Simulation summary

* orthorhombic NpLa2N4 (Pbam, no. 55): r²SCAN shifted to the HSE06 gap refractive index at 589 nm (along a) 2.97, refractive index at 589 nm (along b) 3.03, refractive index at 589 nm (along c) 3.08